GaN, ruthenium-on-gallium substitution, charge 0, spin 1/2, about Cs symmetry, nucleus: N with 3 Ga at 1.91 to 1.95 Å and 1 Ru at 2.03 Å, 2.03 Å from the atom with the most spin, mean of 2 alike by HSE06 => ¹⁴N A-tensor eigenvalue of smallest magnitude 8.93 MHz, intermediate-magnitude principal value of the ¹⁴N hyperfine tensor 10.9 MHz, A(¹⁴N) principal value (largest in magnitude) 22.9 MHz, core polarisation term of the ¹⁴N isotropic HFCC -2.88 MHz
wurtzite AlN (space group P63mc), Ca on Al's site next to Ga on Al's site, charge +1, spin 1, about C1 symmetry, nucleus: N with 3 Al at 1.91 to 1.94 Å and 1 Ca at 2.23 Å, 3.75 Å from the atom with the most spin by HSE06 => ¹⁴N A-tensor eigenvalue of smallest magnitude -6.61 MHz, intermediate-magnitude principal value of the ¹⁴N hyperfine tensor -6.64 MHz, A(¹⁴N) principal value (largest in magnitude) 46.9 MHz, core polarisation term of the ¹⁴N isotropic HFCC -17.7 MHz
monoclinic Ga2O3, pair made of a nitrogen-on-oxygen substitution and a germanium-on-gallium substitution, charge +1, spin 1/2, on the Ga site with 4 O at a mean 1.84 Å and the O site with 3 Ga at a mean 1.87 Å, about C1 symmetry, nucleus: N with 1 Ge at 1.83 Å and 2 Ga at 1.91 to 2.01 Å, part of the defect and with the most spin by HSE06 => ¹⁴N A-tensor eigenvalue of smallest magnitude -6.73 MHz, intermediate-magnitude principal value of the ¹⁴N hyperfine tensor -6.87 MHz, A(¹⁴N) principal value (largest in magnitude) 117 MHz, core polarisation term of the ¹⁴N isotropic HFCC -41.8 MHz
anatase (TiO2), pair made of an yttrium-on-titanium substitution and a nitrogen-on-oxygen substitution, charge +1, spin 1/2, about Cs symmetry, nucleus: N with 1 O at 1.34 Å, 2 Ti at 1.98 to 2.13 Å and 1 Y at 2.42 Å, part of the defect and with the most spin by HSE06 => ¹⁴N A-tensor eigenvalue of smallest magnitude -7.97 MHz, intermediate-magnitude principal value of the ¹⁴N hyperfine tensor -11.7 MHz, A(¹⁴N) principal value (largest in magnitude) 96.0 MHz, core polarisation term of the ¹⁴N isotropic HFCC -35.9 MHz
β-Si3N4, pair made of silicon on the nitrogen site and a carbon-on-nitrogen substitution, charge +1, spin 1/2, on the N site with 3 Si at a mean 1.73 Å and the N site with 3 Si at a mean 1.73 Å, about C1 symmetry, nucleus: N with 3 Si at 1.69 to 1.75 Å, 3.04 Å from the atom with the most spin by HSE06 (remark: this charge is never the stable one) => ¹⁴N A-tensor eigenvalue of smallest magnitude 13.9 MHz, intermediate-magnitude principal value of the ¹⁴N hyperfine tensor 14.2 MHz, A(¹⁴N) principal value (largest in magnitude) 29.0 MHz, core polarisation term of the ¹⁴N isotropic HFCC -4.72 MHz
Si2N2O (space group Cmc21), C on N's site next to N on O's site, charge -1, spin 1/2, about C1 symmetry, nucleus: N with 3 Si at 1.72 to 1.73 Å, 2.87 Å from the atom with the most spin by HSE06 => ¹⁴N A-tensor eigenvalue of smallest magnitude 4.62 MHz, intermediate-magnitude principal value of the ¹⁴N hyperfine tensor 4.66 MHz, A(¹⁴N) principal value (largest in magnitude) 8.02 MHz, core polarisation term of the ¹⁴N isotropic HFCC -0.90 MHz
4H-SiC (space group P63mc), Ti on Si's site next to interstitial N, 4H polytype, charge 0, spin 1/2, on the quasi-cubic site of Si, about Cs symmetry, nucleus: N with 1 C at 1.34 Å, 1 Si at 1.67 Å and 1 Ti at 1.92 Å, part of the defect and with the most spin by HSE06 => ¹⁴N A-tensor eigenvalue of smallest magnitude -5.35 MHz, intermediate-magnitude principal value of the ¹⁴N hyperfine tensor -6.79 MHz, A(¹⁴N) principal value (largest in magnitude) 75.6 MHz, core polarisation term of the ¹⁴N isotropic HFCC -27.8 MHz
MgO (space group Fm-3m), N on O's site next to a vacancy of O, charge 0, spin 1/2, about C2v symmetry, nucleus: N with 6 Mg at 2.04 to 2.09 Å, part of the defect, 4.74 Å from the atom with the most spin by HSE06 => ¹⁴N A-tensor eigenvalue of smallest magnitude 5.31 MHz, intermediate-magnitude principal value of the ¹⁴N hyperfine tensor 5.33 MHz, A(¹⁴N) principal value (largest in magnitude) 13.6 MHz, core polarisation term of the ¹⁴N isotropic HFCC -2.61 MHz
h-BN (space group P63/mmc), C on N's site next to a vacancy of N, at the measured lattice, charge +1, spin 1/2, about Cs symmetry, nucleus: N with 3 B at 1.41 to 1.47 Å, 2.48 Å from the atom with the most spin by HSE06 => ¹⁴N A-tensor eigenvalue of smallest magnitude -0.45 MHz, intermediate-magnitude principal value of the ¹⁴N hyperfine tensor -1.03 MHz, A(¹⁴N) principal value (largest in magnitude) 6.36 MHz, core polarisation term of the ¹⁴N isotropic HFCC -2.47 MHz
cubic Y2O3 (space group Ia-3), pair made of an yttrium vacancy defect and a nitrogen-on-oxygen substitution, charge -3, spin 1/2, on the Y site with 6 O at a mean 2.28 Å, about C1 symmetry, nucleus: N with 3 Y at 2.22 to 2.31 Å, part of the defect and with the most spin by HSE06 => ¹⁴N A-tensor eigenvalue of smallest magnitude -18.8 MHz, intermediate-magnitude principal value of the ¹⁴N hyperfine tensor -19.5 MHz, A(¹⁴N) principal value (largest in magnitude) 88.7 MHz, core polarisation term of the ¹⁴N isotropic HFCC -36.7 MHz
rutile GeO2 (space group P42/mnm), Al on Ge's site next to N on O's site, charge +1, spin 1/2, about C1 symmetry, nucleus: N with 1 O at 1.42 Å, 1 Al at 1.89 Å and 1 Ge at 1.94 Å, part of the defect and with the most spin by HSE06 (remark: this charge is never the stable one) => ¹⁴N A-tensor eigenvalue of smallest magnitude -2.52 MHz, intermediate-magnitude principal value of the ¹⁴N hyperfine tensor -4.12 MHz, A(¹⁴N) principal value (largest in magnitude) 124 MHz, core polarisation term of the ¹⁴N isotropic HFCC -42.6 MHz